First-principles data

Q: What does DFT-r2SCAN give for neutral Va_Ga (site 1 of 2) in ordered In0.5Ga0.5As (#25) (24-atom host supercell, chemical potentials taken from the elemental phases) (remark: doubtful)?
A: The E_form is 3.60 eV.

Task: estimate the DFT-HSE06 result for Ge_As (next to 3 Ir and 6 Zr) in ZrIrAs (#157) (1 of 9 replaced) (remark: doubtful: the average over energy may be far from the value at the Fermi level itself, and can even change the other way).
Answer: DOS near EF (about ±0.4 eV) 0.444 states/eV per atom

Task: estimate the PET-OMat-S (machine-learned potential) result for Sb4P3Se (#6).
Answer: average volume per atom 25.4 A^3/atom

Q: What does DFT-HSE06 give for Zr2TiN3 (#190) (remark: doubtful: it includes the strain energy of another functional's geometry)?
A: The formation enthalpy is -1.47 eV/atom.

Task: estimate the DFT-HSE06 result for a Cu2GeSe2Te(100) slab (#44) (thickness t = 4.0 Å) (remark: doubtful: this k-mesh is coarse for a metal).
Answer: electron affinity (EA) 4.00 eV

Task: estimate the DFT-HSE06 result for a neutral Si vacancy (4-fold site) in La2Ni4GaSi3 (P-4m2) (30-atom cell).
Answer: DOS near EF (about ±0.4 eV) 0.562 states/eV per atom

Q: What does PBEsol+DMFT give for RuIrCo3 (Imm2)?
A: The largest paramagnetic-state d-shell local moment at long times is 0.422 μB, the largest equal-time local magnetic moment of any d shell is 1.564 μB and the quasiparticle mass enhancement is 1.585.

Task: estimate the DFT (LDA) result for P_Se in Co3Se4 (#141) (1 of 16 replaced).
Answer: DOS near EF (about ±0.4 eV) 0.719 states/eV per atom

Task: estimate the DFT-r2SCAN result for neutral Va_Au (site 1 of 3) in Ni3Au3InSn5 (#156) (36-atom simulation cell).
Answer: DOS near EF (about ±0.4 eV) 0.444 states/eV per atom

Task: estimate the r2SCAN+rVV10 result for neutral Va_Fe (site 2 of 4) in Fe15Si (#221) (Fe-rich environment, 32 atoms per supercell) (remark: doubtful: it includes the strain energy of another functional's geometry).
Answer: E_form 1.98 eV

Q: What does MS-B86bl give for Y substituting for La (site 1 of 3) in La5Ru2Ga (Fmmm) (1 in 20) (remark: doubtful: it includes the strain energy of another functional's geometry)?
A: The energy of substitution is -0.05 eV.

Task: estimate the PET-OMAD-S (machine-learned potential) result for Mg3MoN3 (#63).
Answer: lowest ω_opt(Γ) (< 0 if imaginary) 140.1 cm⁻¹

Task: estimate the DFT-r2SCAN result for the (11-20) surface of KCdSbCl6 (P312) (10.3 Å film).
Answer: calculated Eg^dir 3.611 eV

Q: What does DFT-HSE06 give for a CaCuSn(100) slab (#129) (thickness t = 11.1 Å)?
A: The DOS near EF (about ±0.2 eV) is 0.250 states/eV per atom.

Q: What does DFT-r2SCAN give for Hf_Ba (site 2 of 3) in Ba4Ta2O9 (#176) (1 of 8 replaced) (remark: doubtful: the moment doesn't fit the electron count, so bands are partly filled on this k-mesh)?
A: The calculated maximum gap around the Fermi energy is 3.569 eV and the calculated HOMO-LUMO energy gap ΔEHL is 0.000 eV.

Q: What does DFT-HSE06 give for a La3IrPd2Sn3(10-10) slab (#189) (thickness t = 6.5 Å)?
A: The work function φ is 2.63 eV.

Q: What does DFT-r2SCAN give for Ba_Sr in SrRu2BGe2 (#123) (1 of 4 replaced)?
A: The energy of substitution is 0.42 eV.

Q: What does DFT-PBEsol give for Zr5Mo (#123)?
A: The DOS near EF (about ±0.2 eV) is 1.571 states/eV per atom.

Q: What does SCAN give for a neutral H interstitial in Ca2AuO2Br (R-3m) (24-atom cell) (remark: doubtful)?
A: The total spin magnetic moment of the cell is 0.333 μB and the largest local magnetic moment (spin contribution) is 0.071 μB.

Q: What does DFT-PBEsol give for a Ni3In(0001) slab (#194) (thickness t = 4.2 Å)?
A: The net spin moment is 0.30 Bohr magnetons per atom.

Q: What does DFT-r2SCAN give for a Mg2GeO4(010) slab (#55) (thickness t = 9.0 Å)?
A: The electron affinity (EA) is 2.79 eV.

Q: What does DFT-PBEsol give for a La2AlSi(010) slab (#26) (thickness t = 6.1 Å)?
A: The specific surface energy is 1.12 J m-2.

Q: What does r2SCAN+D3(BJ) give for a neutral Pt vacancy (site 3 of 3) in Pt3ZrTeSe7 (P3m1) (36-atom cell, from the pure elements)?
A: The E_form is 2.79 eV.

Task: estimate the DFT-HSE06 result for a (001)-oriented film of LaRuIn4 (approximately 15 Å thick, indexed in the unit cell of the ordered structure).
Answer: work function φ 3.38 eV